Calculated properties

Calculations on a neutral F vacancy in a sheet of Sc2CF2 (35-atom cell) with GAM (remark: doubtful) yield a total spin moment ms of the cell of 0.997 Bohr magnetons. Calculations on the neutral point defect H_i in K2ThSnSe4 (P2/m) (32-atom supercell) with rev-vdW-DF2 (remark: doubtful) yield a total spin moment ms of the cell of 0.013 Bohr magnetons and a largest atomic spin magnetic moment of 0.001 Bohr magnetons. With r2SCAN+rVV10, we obtain for the point defect Au_Si in tetragonal silicon disulfide (1/8 substitution) a total spin moment ms of the cell of 1 Bohr magnetons and a largest atomic spin magnetic moment of 0.134 Bohr magnetons. With TM, we obtain for the point defect Se_O (2-fold site) in CuSO3 (C2/m) (1/18 substitution) a total spin moment ms of the cell of 0.001 Bohr magnetons and a largest atomic spin magnetic moment of 0.559 Bohr magnetons. Calculations on the point defect Mo_Ti in ordered inverse spinel zinc orthotitanate (1/4 substitution) with DFT-r2SCAN yield a total spin moment ms of the cell of 2 Bohr magnetons. Calculations on the neutral point defect Va_Sb (site 5 of 5) in In2Ga4PSb5 (P3m1) (48-atom supercell) with DFT-PBEsol (remark: doubtful) yield a total spin moment ms of the cell of 0.312 Bohr magnetons and a largest atomic spin magnetic moment of 0.019 Bohr magnetons. With AK13, we obtain for the point defect Ta_Zn in chalcopyrite-type zinc tin antimonide (1/8 substitution) (remark: doubtful) a total spin moment ms of the cell of 2.986 Bohr magnetons. With DFT-r2SCAN, we obtain for the neutral point defect Va_B in a sheet of B2S2O9 (52-atom supercell) a total spin moment ms of the cell of 3 Bohr magnetons and a largest atomic spin magnetic moment of 0.922 Bohr magnetons.